Calculated properties

IrRh$_5$Al$_8$ in P2/m, -0.75% biaxial strain in the (001) plane | DFT (PBEsol) | DOS within ~0.4 eV of E$_F$ 0.421 states/eV per atom | energy difference ΔE with respect to the unstrained lattice 1.555 meV/atom | mean biaxial stress (tension positive) -2.259 GPa
Mg3CdSnO6 in R3m | DFT (PBEsol) | DOS within ~0.4 eV of E$_F$ 0.291 states/eV per atom
epsilon-cobalt in P4$_1$32, -1.2% biaxial strain in the (001) plane | hybrid DFT (HSE06) | DOS within ~0.4 eV of E$_F$ 0.318 states/eV per atom | spin polarization near E$_F$ -41.05 % | largest local magnetic moment (spin contribution) 2.039 μ_B [experiment: unstrained Co (phase not stated): ordered moment 1.71 μB (for Co, net of 3d and 4s parts, neutron diffraction)]
HfZr$_2$TiTe$_8$ in P2/m | rev-vdW-DF2 | DOS within ~0.4 eV of E$_F$ 0.393 states/eV per atom
Ca$_2$Ag$_2$CuNi$_7$ in Pm | optB86b-vdW | DOS within ~0.4 eV of E$_F$ 1.050 states/eV per atom
NbW$_2$AlC$_2$ in P6$_3$/mmc | TM (remark: doubtful: the average over energy may be far from the value at the Fermi level itself, and can even change the other way) | DOS within ~0.4 eV of E$_F$ 0.516 states/eV per atom
Pd$_2$AuTl in P4/mmm | SCAN | DOS within ~0.4 eV of E$_F$ 0.364 states/eV per atom
Fe$_5$PdNi$_6$ in Cmmm | DFT-LDA | DOS within ~0.4 eV of E$_F$ 0.936 states/eV per atom | spin polarization near E$_F$ -39.61 % | largest local magnetic moment (spin contribution) 2.733 μ_B